Calculated properties

- thortveitite-type Mn2As2O7: HSE12 (remark: not the ground state) net magnetization 0.91 μB per atom
- tetragonal Ni2Ru4Sc5Hf (I4/mmm): MACE-MPA-0 (machine-learned potential) ΔEf -0.62 eV/atom
- monoclinic CSi7(100) (C2/m), 3.7 Å thick film: r2SCAN meta-GGA density of states N(E) averaged over approximately EF ± 0.2 eV 0.400 states/eV per atom
- tetragonal Pt2CoFe5 (I4/mmm), neutral cobalt vacancy, simulation box of 32 atoms: PBEsol+DMFT maximum long-time d-shell magnetic moment in the paramagnetic phase 2.237 Bohr magnetons, maximum instantaneous local moment of a d shell 2.615 Bohr magnetons
- monoclinic ordered In0.6Ga0.4P0.4As0.6(010) (Cm), 6.2 Å thick film: HSE06 hybrid DFT calculated band gap 1.03 eV
- CsInVCl6 (P312), (11-20) surface, 6.5 Å film: HSE06 hybrid DFT (remark: not the ground state) calculated band gap 2.51 eV
- orthorhombic NbLaMg2N4 (Pmn21), substitutional barium on the lanthanum site, 1 out of 4: DFT (PBEsol) length of lattice vector a 7.481 Å, lattice parameter b 5.860 Å, c 5.468 Å, average of the 4 shortest interatomic distances from the doping site 2.617 Å, volume change per atom 1.028 %
- CaPt2GaSi (P4/nmm), (100) surface, 8.3 Å film: HSE06 hybrid DFT calculated band gap 0.00 eV
- tetragonal ordered Hg0.8Zn0.2S(100) (I-4m2), 8.1 Å thick film: SOGGA electron affinity (EA) 4.61 eV
- hexagonal Ni3Rh(0001) (P63/mmc), 8.2 Å thick film: PBEsol+DMFT maximum long-time d-shell magnetic moment in the paramagnetic phase 0.470 Bohr magnetons, maximum instantaneous local moment of a d shell 1.238 Bohr magnetons, ratio of the quasiparticle effective mass to the band mass 2.163
- triclinic ordered YSe1.5S0.5 (P1): r2SCAN meta-GGA compression modulus 66 GPa
- Co3Si, slab cut parallel to the (100) plane, ≈8 Å thick, Co → Rh substitution at the outermost Co sites: DFT (PBEsol) density of states N(E) averaged over approximately EF ± 0.2 eV 1.148 states/eV per atom, DOS spin polarization near EF -8.40 %, largest local spin magnetic moment μ_spin 0.941 Bohr magnetons
- cubic Fe4MnTi (F-43m), neutral iron vacancy, relative to the pure elements, supercell of 24 atoms: SevenNet-l3i5 (machine-learned potential) ΔEf 1.21 eV
- monoclinic Al2Cu4Sr3(110) (C2/m), 12.0 Å thick film: DFT (PBEsol) calculated band gap 0.00 eV
- InSb2Se (P-1), (010) surface, 7.0 Å film: DFT-LDA (remark: doubtful: it includes the strain energy of another functional's geometry) surface energy γ 0.11 J/m2
- tetragonal Pb2AlHf5(101) (I4/mcm), 9.8 Å thick film: HSE06 hybrid DFT (remark: doubtful: it includes the strain energy of another functional's geometry) surface energy γ 1.63 J/m2
- orthorhombic ordered InP0.4Sb0.6(010) (Immm), 8.7 Å thick film: r2SCAN meta-GGA average nearest-neighbour interatomic distance 2.810 Å, extent of the slab's atomic coordinates along the surface normal 6.031 Å, shortest interatomic distance 2.670 Å
- monoclinic In2Cu3Pd4(001) (C2/m), 15.9 Å thick film: MACE-MPA-0 (machine-learned potential) surface energy γ 1.22 J/m2
- cubic BiK3 (Fm-3m), substitutional silicon on the bismuth site, 1 out of 8: MACE-MPA-0 (machine-learned potential) substitution energy 2.54 eV
- monoclinic VSiO3(001) (C2/c), 9.9 Å thick film: r2SCAN meta-GGA (remark: not the ground state) largest local spin magnetic moment μ_spin 2.357 Bohr magnetons
- hexagonal Ga2RhSr6(10-10) (P-62m), 22.9 Å thick film: PET-OMAD-S (machine-learned potential) surface energy γ 0.41 J/m2
- orthorhombic Sn2AuNi (Pmmn): SevenNet-l3i5 (machine-learned potential) cell volume per atom 20.7 A^3/atom
- monoclinic Au2Pd6Zr(100) (C2/m), 12.6 Å thick film: HISS electron work function 4.81 eV
- tetragonal Ga4Co3Mn(110) (P4/mmm), 5.9 Å thick film: HSE06 hybrid DFT calculated band gap 0.00 eV